DFT results

| Crystal | Symmetry | Case | Method | Surface energy [J/m2] |
|---|---|---|---|---|
| tetragonal MnPd$_4$Au$_3$ | I4/mmm | (0 0 1) surface plane | r²SCAN | 1.43 |
| tetragonal Ti$_5$Nb$_3$ | P4/mmm | (1 1 0) surface plane | r²SCAN | 2.03 |
| cubic In$_4$GeS$_4$ | Pa$\bar{3}$ | (2 1 0) surface plane | r²SCAN | 0.62 |
| Ba2ThO4 | Pbam | (101) surface | r²SCAN | 0.78 |